DFT results

- Sn6Cu3Ag2Pd in #156, +1% axial strain in the [0001] direction: DFT-r2SCAN average transverse strain -0.249 %